DFT results

Task: estimate the r2SCAN meta-GGA result for FeHf5Sb2 (I4/mcm).
Answer: calculated bandgap 0.00 eV

Q: What does r2SCAN+rVV10 give for In3CuSb2Te2 (Cmm2)?
A: The calculated bandgap is 0.19 eV.

Q: What does GW (G₀W₀@r2SCAN) give for Al14Sr12O33 (I-4) (start: r²SCAN)?
A: The calculated bandgap is 3.60 eV.

Q: What does r2SCAN+D4 give for TiTeSe (P21/m)?
A: The calculated bandgap is 0.00 eV.

Q: What does HSE06 hybrid DFT give for CrSc3O6 (R-3)?
A: The calculated bandgap is 5.02 eV.

Q: What does HSE06 hybrid DFT give for CdMg2S3 (Cc)?
A: The calculated bandgap is 3.64 eV.

Task: estimate the r2SCAN meta-GGA result for Na2TeO4 (Pbcn).
Answer: calculated bandgap 2.81 eV

Q: What does r2SCAN meta-GGA give for Y2NaNS2 (P-3m1)?
A: The calculated bandgap is 1.46 eV.

Task: estimate the r2SCAN meta-GGA result for Y2Mo3Si4 (P21/c).
Answer: calculated bandgap 0.00 eV

Q: What does HSE06 hybrid DFT give for ReZnB4C16N16 (P-3m1)?
A: The calculated bandgap is 0.90 eV.

Q: What does r2SCANh give for Ti4Ca23BaO32 (Cmmm)?
A: The calculated bandgap is 4.64 eV.

Q: What does HSE06 hybrid DFT give for SnZr3O7 (P21/m)?
A: The calculated bandgap is 3.73 eV.

Q: What does G0W0 with spin-orbit coupling give for Sb2TeSe2 (R-3m)?
A: The calculated bandgap is 0.40 eV.

Q: What does HSE06 hybrid DFT give for alpha-TiNBr (Pmmn)?
A: The calculated bandgap is 1.60 eV.

Task: estimate the HSE06 hybrid DFT result for NiSi15C8N32 (P1).
Answer: calculated bandgap 0.59 eV

Q: What does HSE06 hybrid DFT give for Mg2SeS (P-4m2)?
A: The calculated bandgap is 3.87 eV.